{"formula": "CdZnSe2", "sg": "P63mc, No. 186", "case": "(0001) plane strained biaxially by +1.5%", "xc": "PET-OMat-S (machine-learned potential)", "mean atomic volume [Å^3/atom]": 27.2}
{"formula": "PtSb4", "sg": "Ccce", "xc": "DFT-PBEsol", "mean atomic volume [Å^3/atom]": 24.7}
{"formula": "YAl2N3", "sg": "Cmc21, No. 36", "case": "+1% axial strain in the [010] direction", "xc": "DFT-PBE", "theoretical band gap [eV]": 2.32}
{"formula": "Li3Cu4NbO8", "sg": "C2/m", "xc": "DFT-PBEsol", "mean atomic volume [Å^3/atom]": 9.6}
{"formula": "Cs2AlGaS4", "sg": "C2", "case": "+2.4% biaxial strain in the (001) plane", "xc": "DFT-r2SCAN", "remark": "doubtful", "harmonic average of the effective mass of holes over crystal directions [m0]": 2.473}
{"formula": "MgMn4O8", "sg": "F-43m, No. 216", "xc": "DFT-PBE", "mean atomic volume [Å^3/atom]": 10.7}
{"formula": "PbSrIr2O6", "sg": "P-6m2, No. 187", "xc": "SevenNet-l3i5 (machine-learned potential)", "mean atomic volume [Å^3/atom]": 14.0}
{"formula": "TiSiC2", "sg": "P63mc, No. 186", "xc": "MACE-MPA-0 (machine-learned potential)", "remark": "without LO-TO splitting", "highest optical phonon frequency at Γ [cm-1]": 625}